Calculated properties

| formula | symmetry | case | functional | remark | surface energy γ relative to the bulk crystal and gas-phase H2 [J/m2] |
|---|---|---|---|---|---|
| 2H-SiC | P63mc | (10-10) surface, 16.0 Å film, hydrogen-capped | DFT (r2SCAN) | - | 0.016 |
| wurtzite SiGe | P63mc | (10-10) face, d_slab = 13.6 Å, hydrogen termination | optB88-vdW | doubtful: it includes the strain energy of another functional's geometry | 0.366 |
| diamond-cubic Ge | Fd-3m | (111) surface, 13.3 Å film, hydrogen-capped | DFT-PBEsol | doubtful: it includes the strain energy of another functional's geometry | 0.275 |